DFT results

compound	space group	system	theory	remark	result
the reaction CNH* → CN* + H* on Al-terminated Al3Ti(110)	-	-	r²SCAN+rVV10//rev-vdW-DF2	not checked against measurements	surface reaction energy ΔE, each adsorbate in its own cell 0.00 eV
GaInZnO4	R3m	lead dopant on a zinc site	DD-RSH-CAM	a further charge may be stable	highest thermodynamically stable charge state 2 e; lowest value of q among the stable charge states 0.00 e